| Crystal | Symmetry | System | Method | Remark | Zr 3d initial-state CLS (binding-energy scale, perfect-crystal reference) of one atom at a distance of 2.9 Å from the defect centre [eV] | Zr 3d initial-state CLS (binding-energy scale, perfect-crystal reference) of one atom at a distance of 3.0 Å from the defect centre [eV] | Zr 3d initial-state CLS (binding-energy scale, perfect-crystal reference) of one atom at a distance of 4.6 Å from the defect centre [eV] |
|---|---|---|---|---|---|---|---|
| monoclinic ZrO₂ | P2₁/c | defect pair of a substitutional gallium impurity at the zirconium site and a substitutional lanthanum impurity at the zirconium site, q = -2 | r²SCAN | such values missed their lab check, which had only other elements | -0.67 | -0.41 | -0.54 |